Computed values

1. HfWAl6 (space group P4/mmm): DFT (r2SCAN) average interband contribution to Im(ε) in the 800–2500 nm range 20
2. TcRu (space group P-6m2): DFT (r2SCAN) average interband contribution to Im(ε) in the 800–2500 nm range 42
3. Ti3CrIn2C2 (space group P3m1): DFT (r2SCAN) average interband contribution to Im(ε) in the 800–2500 nm range 26
4. TaBe12 (space group I4/mmm): DFT (r2SCAN) average interband contribution to Im(ε) in the 800–2500 nm range 23
5. Au5Zn (space group P4/mmm): DFT (r2SCAN) average interband contribution to Im(ε) in the 800–2500 nm range 24
6. ScRhPtCu (space group F-43m): DFT (r2SCAN) average interband contribution to Im(ε) in the 800–2500 nm range 37
7. Pt6CuIn (space group P4/mmm): DFT (r2SCAN) average interband contribution to Im(ε) in the 800–2500 nm range 45
8. Ni3Ge2S2 (space group R-3m): DFT (r2SCAN) average interband contribution to Im(ε) in the 800–2500 nm range 32